First-principles data

With SCAN, we obtain for SrPb (P4/mmm) (remark: doubtful: it includes the strain energy of another functional's geometry) an alloy formation energy referenced to the Fm-3m phases of strontium and lead of -736.9 meV atom⁻¹.